DFT results

triclinic Ga2BaSiSe6 (space group P1); strained cells' stresses (r²SCAN+rVV10); longitudinal elastic constant c_l (input to AMSET) 58 GPa